Calculated properties

r2SCAN predicts that SrAc2PtO6 (P21/c) has a ΔHf of -2.7 eV atom⁻¹.
r2SCAN+U gives CsCuF6Sc (Imma) a ΔHf of -3.2 eV atom⁻¹.
r2SCAN gives As2GeNi9 (P4/mmm) a ΔHf of -0.2 eV atom⁻¹.
r2SCAN+rVV10 gives C12H8CuN4O2 (P-1) a ΔHf of -0.1 eV atom⁻¹.
r2SCAN gives NbSnV4 (F-43m) a ΔHf of 0.0 eV atom⁻¹.
r2SCAN gives CGa2NV4 (P-3m1) a ΔHf of -0.7 eV atom⁻¹.
r2SCAN gives CoRu2Ir9 (P4/mmm) a ΔHf of 0.0 eV atom⁻¹.
r2SCAN predicts that Fe6Sc12Zn (Im-3) has a ΔHf of 0.0 eV atom⁻¹.
r2SCAN predicts that BaPt2Ge2 (C2/c) has a ΔHf of -0.9 eV atom⁻¹.
r2SCAN predicts that Ba3O6PrRh (R-3c) has a ΔHf of -2.7 eV atom⁻¹.
r2SCAN+rVV10 gives BrGaLa (P-3m1) a ΔHf of -1.5 eV atom⁻¹.
r2SCAN gives Au5BiMg (P4/mmm) a ΔHf of -0.2 eV atom⁻¹.
r2SCAN+rVV10 gives AgCs3K2Sb2 (R-3m) a ΔHf of -0.6 eV atom⁻¹.
r2SCAN predicts that ScZrPdCu (F-43m) has a ΔHf of -0.5 eV atom⁻¹.
r2SCAN+rVV10 gives Cl5CsPu (C2/c) a ΔHf of -2.2 eV atom⁻¹.
r2SCAN predicts that BaO3Sn (C2/c) has a ΔHf of -2.3 eV atom⁻¹.
r2SCAN predicts that Pt5S4 (P21/c) has a ΔHf of -0.4 eV atom⁻¹.
r2SCAN+rVV10 predicts that BiGeLa (Cmcm) has a ΔHf of -0.8 eV atom⁻¹.
r2SCAN gives Ca5Cu2Sn5 (Immm) a ΔHf of -0.6 eV atom⁻¹.
r2SCAN predicts that CsH3KNa (P2_1/m) has a ΔHf of -0.3 eV atom⁻¹.
r2SCAN predicts that Al3La2MgPt2 (Cm) has a ΔHf of -0.9 eV atom⁻¹.
r2SCAN+U gives Ca2CrO4 (Pna2_1) a ΔHf of -2.8 eV atom⁻¹.
r2SCAN predicts that In4NiRhSc2 (Amm2) has a ΔHf of -0.5 eV atom⁻¹.
r2SCAN gives AgO5TiV (C2/c) a ΔHf of -2.4 eV atom⁻¹.
r2SCAN+rVV10 gives AgLaS3Sr (C2/m) a ΔHf of -1.9 eV atom⁻¹.
r2SCAN predicts that IrMgRhZr (F-43m) has a ΔHf of -0.9 eV atom⁻¹.
r2SCAN+rVV10 gives La6SiBi2Te3 (C2/m) a ΔHf of -1.5 eV atom⁻¹.
r2SCAN+rVV10 gives AgI2Br4 (P1) a ΔHf of -0.1 eV atom⁻¹.
r2SCAN+rVV10 gives BaCl6NaTl (P312) a ΔHf of -1.9 eV atom⁻¹.
r2SCAN gives MoRu5Zr6 (Cmmm) a ΔHf of -0.6 eV atom⁻¹.
r2SCAN+rVV10 predicts that AmCl5 (P-1) has a ΔHf of -1.6 eV atom⁻¹.
r2SCAN+U gives Na2FeOsO6 (C2/m) a ΔHf of -1.6 eV atom⁻¹.